Simulation summary

Mg1 O6 Si2 Zn1 (space group C2/c, #15) by r2SCAN => effective mass of holes at 29° to the ab-plane normal 6.7 m0, m_h* (∥ b) 7.0 m0, m_h* at 6° from [10−1] 12 m0
Na2Te2O7 (space group Imma) by r2SCAN => m_h* (∥ b) 2.8 m0, m_h* (∥ c) 7.6 m0, hole effective mass along a 17 m0
monoclinic CaSi2O5 by r2SCAN => m* of holes at 9° from the a-axis 1.4 m0, effective mass of holes at 9° to the ab-plane normal 4.3 m0, m_h* (∥ b) 15 m0
In2 Na2 S6 Te1 (space group C2/m, #12) by r2SCAN => valence-band hole effective mass at an angle of 2° to the reciprocal axis a* 0.82 m0, m_h* (∥ b) 1.6 m0, m_h at 2° to [001] 2.5 m0